[DFT-r2SCAN] AlNb3(PO4)6 (space group R3): separation between the self-trapped electron level and the bottom of the conduction band = 1.56 eV, self-trapping energy of the electron polaron = 0.68 eV, depth of the self-trapped electron level on Nb = 1.56 eV
[DFT-r2SCAN] RbBa2IO6 (space group R-3): separation between the self-trapped electron level and the bottom of the conduction band = 2.42 eV, self-trapping energy of the electron polaron = 0.94 eV